First-principles data

compound  space group  theory  result
CaCoSi  P4/nmm  r²SCAN  magnetic moment 0.00 μB per atom
LiGeI3  P3m1  r2SCAN+D4  E_form -0.69 eV atom⁻¹
CaNi4O8  R-3m  r2SCAN+U  ρ_calc 4.32 g/cm^3; signed distance to the hull of all other phases (positive above) 15 meV per atom
K2MoO4 (potassium molybdate(VI))  Fd-3m  an optimally tuned hybrid (PBE-based, with a spin-orbit correction)  theoretical direct–fundamental bandgap difference (optimally tuned hybrid functional) 0.04 eV
NaH2PO4·H2O  Pna21  r²SCAN  theoretical band gap E_g 5.96 eV
ScTiSi2  Pmn21  r²SCAN  E_form -0.79 eV atom⁻¹
MnFeF5  P321  r2SCAN+U  theoretical band gap E_g 2.67 eV
MoOI3  P42/mnm  r2SCAN+rVV10  E_form -0.78 eV atom⁻¹